At the DFT (r2SCAN) level, Cu$_{2}$Cr$_{3}$TaS$_{8}$ [Pmna] shows a cohesive energy with spin-orbit coupling of 4.49 eV/atom.
According to DFT (r2SCAN), La3CoWO6S3 [P6_3/m] has a cohesive energy with spin-orbit coupling of 6.23 eV/atom.
At the r2SCAN+rVV10 level, TaC$_{10}$N$_{2}$H$_{10}$Cl$_{4}$ [C2/m] shows a cohesive energy with spin-orbit coupling of 4.90 eV/atom.
At the DFT (r2SCAN) level, OsBeSi [I4mm] shows a cohesive energy with spin-orbit coupling of 5.90 eV/atom.
At the DFT (r2SCAN) level, MgHfF6 [R-3] shows a cohesive energy with spin-orbit coupling of 5.62 eV/atom.
At the DFT (r2SCAN) level, Li$_{2}$MgHfS$_{4}$ [I-4m2] shows a cohesive energy with spin-orbit coupling of 4.50 eV/atom.
According to DFT (r2SCAN), CrW$_{3}$O$_{12}$ [P1] has a cohesive energy with spin-orbit coupling of 5.86 eV/atom.
At the r2SCAN+rVV10 level, C$_{8}$H$_{8}$O$_{4}$W [Aea2] shows a cohesive energy with spin-orbit coupling of 5.06 eV/atom.